DFT results

DFT-HSE06 gives W on Ti's site in rutile TiO2 in P42/mnm (charge +1, spin 1/2, about D2h symmetry, nucleus: Ti with 6 O at 1.93 to 1.99 Å, 2.98 Å from the atom with the most spin, mean of 2 alike) (remark: hardly checked against measurements for such a metal) a smallest-magnitude principal value of the ⁴⁷Ti hyperfine tensor of -7.94 MHz, a principal titanium-47 hyperfine parameter of intermediate magnitude of -8.06 MHz, a largest-magnitude principal value of the ⁴⁷Ti hyperfine tensor of -8.67 MHz and a core contribution to A_iso(⁴⁷Ti) of 1.89 MHz.